Formula; Space group; Case; Theory; Remark; Result
monoclinic FePTe3; C2/m; two-dimensional structure, 1 monolayer; PBEsol; doubtful: the average over energy may be far from the value at the Fermi level itself, and can even change the other way; average DOS within approximately ±0.2 eV of the Fermi level 0.504 states/eV per atom
wurtzite HgSe(10-10) surface; P6_3mc; 7.5 Å thick; PBEsol; -; γ_surf 0.2 J/m2
Al2O3; R-3; neutral H interstitial, 70-atom cell, O-rich; PBE; doubtful: it includes the strain energy of another functional's geometry; formation energy 4.4 eV
monoclinic SnGeSb4Te8; C2/m; -; rev-vdW-DF2; -; enthalpy of formation -0.1 eV atom⁻¹